Simulation summary

Q: What does HSE06 on r²SCAN geometries give for a Zn atom (neighbours O at 1.80, 1.92 and 2.01 Å; nearest metal Ga at 3.08 Å; 2.19 Å from the defect) at an O vacancy with one H 3.7 Å away (charge 0; as H on metal; the missing O was bonded to 2 In and 1 Ga; the metals nearest to the vacant site are In at 2.0 Å, Zn at 2.2 Å, Zn at 2.6 Å, Zn at 2.7 Å and Ga at 2.9 Å) in amorphous InGaZnO4 (cooled at 270 K/ps) (remark: a learned potential made the glass; it may ionize in a larger cell)?
A: The s-orbital spin population in the atom's PAW sphere is 0.000 electrons, the p-orbital spin population in the atom's PAW sphere is 0.004 electrons and the atomic d spin population ρd within the PAW radius is 0.006 electrons.

Task: estimate the DFT-r2SCAN result for an In atom (neighbours O at 2.14, 2.14, 2.15, 2.15 and 2.19 Å; nearest metal Ga at 3.02 Å; 7.16 Å from the defect) at an O vacancy holding one H (charge 0; as H on metal; the missing O was bonded to 1 In and 2 Ga; nearest metals Ga at 1.8 Å, In at 2.1 Å, Ga at 2.8 Å, In at 3.5 Å and Ga at 3.7 Å) in amorphous In-Ga-O with In:Ga = 1:1 (remark: a learned potential made the glass; it may ionize in a larger cell; this form is never the stable one in HSE06).
Answer: s-orbital spin population in the atom's PAW sphere 0.003 electrons, p-orbital spin population in the atom's PAW sphere 0.001 electrons and atomic d spin population ρd within the PAW radius 0.000 electrons